Simulation summary

Task: estimate the DD-RSH-CAM result for a Hf substitutional on Y in rhombohedral YOF (remark: spin-orbit coupling matters here, and is left out; less sure for a partly filled d or f shell; a charge may not be stable; the host's gap may be too wide; this method missed its lab check).
Answer: (+/0) charge transition level above the VBM 7.15 eV and (+/0) charge transition level below the CBM 1.37 eV

Q: What does dielectric-dependent range-separated hybrid r2SCAN give for Br on S's site in free-standing monolayer 1T-PtS2 (remark: such values missed their lab check)?
A: The (+/0) charge transition level above the VBM is 1.58 eV, the (+/0) charge transition level below the CBM is 1.58 eV, the charge-state transition energy E(+1/0) on the absolute vacuum scale is -5.69 eV, the (0/-) charge transition level above the VBM is 2.59 eV, the (0/-) charge transition level below the CBM is 0.57 eV and the charge-state transition energy E(0/-1) on the absolute vacuum scale is -4.67 eV.

Q: What does r2SCAN with HSE06 band edges give for a W substitutional on Ga in beta-Ga₂O₃ (4i Wyckoff site, 6 O neighbours, mean distance 2.00 Å) (remark: spin-orbit coupling matters here, and is left out; less sure for a partly filled d or f shell; the host's gap may be too narrow)?
A: The (2+/+) charge transition level above the VBM is 3.00 eV, the (2+/+) charge transition level below the CBM is 1.20 eV, the (+/0) charge transition level above the VBM is 4.00 eV and the (+/0) charge transition level below the CBM is 0.20 eV.

Q: What does r2SCAN with HSE06 band edges give for a Pt substitutional on Si in ordered Ge₀.₂₅Si₀.₇₅ (space group P-4m2) (ordered alloy, 4-fold Si-coordinated 1c site, mean host bond length 2.36 Å) (remark: spin-orbit coupling matters here, and is left out; less sure for a partly filled d or f shell; a charge may not be stable; this method missed its lab check)?
A: The (2+/+) charge transition level above the VBM is 0.03 eV and the (2+/+) charge transition level below the CBM is 0.89 eV.

Q: What does G0W0 from r2SCAN + r2SCAN+rVV10 relaxation energies give for Ti on W's site in 2H-WSe2 (space group P63/mmc) (remark: less sure for a partly filled d or f shell; a lower state may be missing; not converged with the cell's size; not checked against measurements)?
A: The (0/-) charge transition level above the VBM is 0.34 eV.

Task: estimate the r2SCAN+rVV10 on r2SCAN geometries result for interstitially incorporated Ni in amorphous Si₃N₄ (average of the lowest-energy sites of the cells) (remark: not checked against measurements; a learned potential made the glass; the guest binds to a flaw of the glass in some cells).
Answer: (2+/+) charge transition level above the VBM 0.54 eV and (+/0) charge transition level above the VBM 1.36 eV

Task: estimate the r2SCAN with HSE06 band edges result for interstitial Zn in hexagonal La2O3 (space group P-3m1) (remark: a lower state may be missing; r2SCAN misplaces the host's 4f levels; the host's gap may be too narrow).
Answer: (2+/0) charge transition level above the VBM 3.54 eV, (2+/0) charge transition level below the CBM 1.74 eV, (0/3-) charge transition level above the VBM 4.67 eV and (0/3-) charge transition level below the CBM 0.61 eV

Q: What does r2SCAN+rVV10 give for substitutional defect P_In in an unsupported InSe sheet one monolayer thick (remark: such values missed their lab check)?
A: The (2+/+) charge transition level above the VBM is 0.14 eV, the (2+/+) charge transition level below the CBM is 1.93 eV, the charge-state transition energy E(+2/+1) on the absolute vacuum scale is -6.13 eV, the (+/0) charge transition level above the VBM is 0.42 eV, the (+/0) charge transition level below the CBM is 1.65 eV and the charge-state transition energy E(+1/0) on the absolute vacuum scale is -5.85 eV.

Task: estimate the r2SCAN with HSE06 band edges result for a Mo interstitial in zinc-blende ZnSe (remark: a lower state may be missing; less sure for a partly filled d or f shell; the host's gap may be too narrow).
Answer: (2+/+) charge transition level above the VBM 1.31 eV, (2+/+) charge transition level below the CBM 1.11 eV, (+/0) charge transition level above the VBM 2.06 eV and (+/0) charge transition level below the CBM 0.36 eV

Q: What does hybrid DFT (HSE06) give for a Ti substitutional on Ga in CuAu-type In₀.₅Ga₀.₅As (ordered alloy, lowest-energy configuration for each charge state) (remark: not checked against measurements)?
A: The (+/0) charge transition level above the VBM is 0.20 eV, the pressure coefficient of ε(+1/0) − EV is 5 meV/GPa and the rate of change with pressure of EC − ET for the (+1/0) level is 99 meV/GPa.

Q: What does DD-RSH-CAM give for a Mo substitutional on Ge in cristobalite-like GeSe₂ (space group I-42d) (remark: less sure for a partly filled d or f shell)?
A: The (2-/3-) charge transition level above the VBM is 2.56 eV and the (2-/3-) charge transition level below the CBM is 0.31 eV.

Task: estimate the HSEsol result for an Y substitutional on Ge in rutile GeO₂ (global-minimum configuration found for each charge state) (remark: not checked against measurements).
Answer: (+/0) charge transition level above the VBM 0.03 eV, pressure coefficient of ε(+1/0) − EV -5 meV/GPa and rate of change with pressure of EC − ET for the (+1/0) level 56 meV/GPa